Task: estimate the r2SCAN+rVV10 result for orthorhombic Cu4 Zn3 in Immm, #71.
Answer: calculated E_g 0.00 eV